As1 B3 P1 Sb1 [P3m1, #156], (112̄0)-oriented surface, thickness t = 6.8 Å | WC | ionization potential (IP): 4.98 eV
CuInSSe [R3m], (11-20) surface, 8.0 Å film | GGA-PBE | ionization potential (IP): 4.80 eV
Pt1 Te2, two-dimensional crystal | HSE06 | ionization potential (IP): 5.05 eV
O4 Ti1 Zr1 [Pc, #7], (010)-oriented surface, thickness t = 9.9 Å | LDA | ionization potential (IP): 7.91 eV
As3 Ga4 In1 Sb2 [Cm, #8], (010)-oriented surface, thickness t = 4.2 Å | GGA-PBEsol | ionization potential (IP): 5.05 eV
hexagonal GeSb₂Te₄ [R3̄m, #166], two-dimensional crystal, 2L | HSE06 | ionization potential (IP): 4.75 eV
Mo1 Se2 Te2 W1, two-dimensional crystal | GGA-PBEsol | ionization potential (IP): 4.95 eV
As1 In2 N1 [R3m, #160], (112̄0)-oriented surface, thickness t = 3.9 Å | GGA-PBEsol | ionization potential (IP): 5.26 eV